{"formula": "InIr₂Mg₂", "sg": "Immm", "xc": "r2SCAN", "unscreened free-electron (Drude) plasma energy [eV]": 3.98, "minimum Drude plasma frequency over polarization directions [eV]": 2.55, "lowest plasmon energy [eV]": 15.12, "localised surface plasmon Q factor (−ε1/ε2) for 633 nm light": 0.07, "percentage of solar radiation absorbed by an opaque slab [%]": 46, "light transmittance τv of a 10 nm layer [%]": 27}
{"formula": "Ge₂Te₂S", "sg": "Cmc2₁", "xc": "r2SCAN+rVV10", "unscreened free-electron (Drude) plasma energy [eV]": 3.10, "minimum Drude plasma frequency over polarization directions [eV]": 1.85, "lowest plasmon energy [eV]": 18.02, "percentage of solar radiation absorbed by an opaque slab [%]": 48, "light transmittance τv of a 10 nm layer [%]": 28, "width of the hyperbolic region [eV]": 0.00}
{"formula": "Ti₂CSb", "sg": "R3̄m", "xc": "r2SCAN", "unscreened free-electron (Drude) plasma energy [eV]": 5.42, "minimum Drude plasma frequency over polarization directions [eV]": 3.50, "lowest plasmon energy [eV]": 16.11, "localised surface plasmon Q factor (−ε1/ε2) for 633 nm light": 0.19, "percentage of solar radiation absorbed by an opaque slab [%]": 41, "light transmittance τv of a 10 nm layer [%]": 28}
{"formula": "Fe₂LaSr₂O₇", "sg": "I4/mmm", "xc": "r2SCAN+U", "unscreened free-electron (Drude) plasma energy [eV]": 2.18, "minimum Drude plasma frequency over polarization directions [eV]": 0.35, "lowest plasmon energy [eV]": 1.29, "energy width of the transparent range above the plasmon [eV]": 1.37, "percentage of solar radiation absorbed by an opaque slab [%]": 76, "light transmittance τv of a 10 nm layer [%]": 88}
{"formula": "HfNbCu2Sn4", "sg": "P4mm", "xc": "r2SCAN", "unscreened free-electron (Drude) plasma energy [eV]": 2.64, "minimum Drude plasma frequency over polarization directions [eV]": 1.90, "lowest plasmon energy [eV]": 15.92, "percentage of solar radiation absorbed by an opaque slab [%]": 43, "light transmittance τv of a 10 nm layer [%]": 17, "width of the hyperbolic region [eV]": 0.00}
{"formula": "Zn₁₀Au₄Ag", "sg": "R3̄m", "xc": "r2SCAN", "unscreened free-electron (Drude) plasma energy [eV]": 8.24, "minimum Drude plasma frequency over polarization directions [eV]": 7.33, "lowest plasmon energy [eV]": 9.12, "localised surface plasmon Q factor (−ε1/ε2) for 633 nm light": 2.4, "percentage of solar radiation absorbed by an opaque slab [%]": 17, "light transmittance τv of a 10 nm layer [%]": 36}
{"formula": "Co₂NbTa₃", "sg": "Fmm2", "xc": "r2SCAN", "unscreened free-electron (Drude) plasma energy [eV]": 3.57, "minimum Drude plasma frequency over polarization directions [eV]": 3.47, "lowest plasmon energy [eV]": 20.62, "localised surface plasmon Q factor (−ε1/ε2) for 633 nm light": 0.06, "percentage of solar radiation absorbed by an opaque slab [%]": 37, "light transmittance τv of a 10 nm layer [%]": 16}
{"formula": "Ga₈Ir₃Ho₃", "sg": "Immm", "xc": "r2SCAN", "unscreened free-electron (Drude) plasma energy [eV]": 2.99, "minimum Drude plasma frequency over polarization directions [eV]": 2.23, "lowest plasmon energy [eV]": 14.64, "percentage of solar radiation absorbed by an opaque slab [%]": 46, "light transmittance τv of a 10 nm layer [%]": 23, "width of the hyperbolic region [eV]": 0.00}
{"formula": "CaBe2Ge2-type Ni₂SmAs₂", "xc": "r2SCAN", "unscreened free-electron (Drude) plasma energy [eV]": 3.99, "minimum Drude plasma frequency over polarization directions [eV]": 3.24, "lowest plasmon energy [eV]": 17.84, "percentage of solar radiation absorbed by an opaque slab [%]": 45, "light transmittance τv of a 10 nm layer [%]": 26, "width of the hyperbolic region [eV]": 0.00}
{"formula": "Ca8LaPd6", "sg": "R-3", "xc": "r2SCAN", "unscreened free-electron (Drude) plasma energy [eV]": 2.50, "lowest plasmon energy [eV]": 9.46, "localised surface plasmon Q factor (−ε1/ε2) for 633 nm light": 0.58, "percentage of solar radiation absorbed by an opaque slab [%]": 41, "light transmittance τv of a 10 nm layer [%]": 46, "width of the hyperbolic region [eV]": 0.00}
{"formula": "ZrZn7", "sg": "P4/mmm", "xc": "r2SCAN", "unscreened free-electron (Drude) plasma energy [eV]": 5.64, "minimum Drude plasma frequency over polarization directions [eV]": 4.74, "lowest plasmon energy [eV]": 13.93, "localised surface plasmon Q factor (−ε1/ε2) for 633 nm light": 0.07, "percentage of solar radiation absorbed by an opaque slab [%]": 37, "light transmittance τv of a 10 nm layer [%]": 13}
{"formula": "B2 RuSc", "sg": "Pm3̄m", "xc": "r2SCAN", "unscreened free-electron (Drude) plasma energy [eV]": 7.58, "lowest plasmon energy [eV]": 11.07, "percentage of solar radiation absorbed by an opaque slab [%]": 38, "light transmittance τv of a 10 nm layer [%]": 38, "avg. Im ε_inter for λ from 800 to 2500 nm": 7.1}
{"formula": "SrRu2Ga2C", "sg": "P4/mmm", "xc": "r2SCAN", "unscreened free-electron (Drude) plasma energy [eV]": 3.30, "minimum Drude plasma frequency over polarization directions [eV]": 3.14, "lowest plasmon energy [eV]": 15.14, "localised surface plasmon Q factor (−ε1/ε2) for 633 nm light": 0.03, "percentage of solar radiation absorbed by an opaque slab [%]": 48, "light transmittance τv of a 10 nm layer [%]": 30}
{"formula": "CuSmSb₂", "sg": "P4/nmm", "xc": "r2SCAN", "unscreened free-electron (Drude) plasma energy [eV]": 4.92, "minimum Drude plasma frequency over polarization directions [eV]": 1.93, "lowest plasmon energy [eV]": 15.03, "percentage of solar radiation absorbed by an opaque slab [%]": 46, "light transmittance τv of a 10 nm layer [%]": 27, "width of the hyperbolic region [eV]": 0.08}
{"formula": "CoPdSn4", "sg": "R-3m", "xc": "r2SCAN", "unscreened free-electron (Drude) plasma energy [eV]": 5.02, "minimum Drude plasma frequency over polarization directions [eV]": 4.86, "lowest plasmon energy [eV]": 14.45, "localised surface plasmon Q factor (−ε1/ε2) for 633 nm light": 0.23, "percentage of solar radiation absorbed by an opaque slab [%]": 41, "light transmittance τv of a 10 nm layer [%]": 24}
{"formula": "GaZnFeMn", "sg": "I4̄m2", "xc": "r2SCAN", "unscreened free-electron (Drude) plasma energy [eV]": 5.66, "minimum Drude plasma frequency over polarization directions [eV]": 5.26, "lowest plasmon energy [eV]": 16.07, "localised surface plasmon Q factor (−ε1/ε2) for 633 nm light": 0.05, "percentage of solar radiation absorbed by an opaque slab [%]": 41, "light transmittance τv of a 10 nm layer [%]": 27}